5L-MoS2 in the AbA/CaC/AbA/CaC/AbA configuration, stacking written from the bottom layer up, anion sites capitalized; HSE06 on r2SCAN+rVV10 geometries (remark: not checked against measurements); K-point conduction-band minimum (CBM) measured from the upper-surface vacuum level -4.268 eV; share of the CBM partial charge density in layer 1 from the bottom 0.00 %; share of the CBM partial charge density in layer 2 from the bottom 50 %; share of the CBM partial charge density in layer 3 from the bottom 0.00 %; share of the CBM partial charge density in layer 4 from the bottom 50 %; share of the CBM partial charge density in layer 5 from the bottom 0.00 %
5-layer stack of WSe2 in AbA BcB CaC AcA BaB stacking, stacking written from the bottom layer up, anion sites capitalized; rev-vdW-DF2 with spin-orbit coupling (remark: not checked against measurements); E_CBM(0.56 Γ→K) − E_vac (top side) -4.087 eV; share of the CBM partial charge density in layer 1 from the bottom 30 %; share of the CBM partial charge density in layer 2 from the bottom 40 %; share of the CBM partial charge density in layer 3 from the bottom 24 %; share of the CBM partial charge density in layer 4 from the bottom 6 %; share of the CBM partial charge density in layer 5 from the bottom 1 %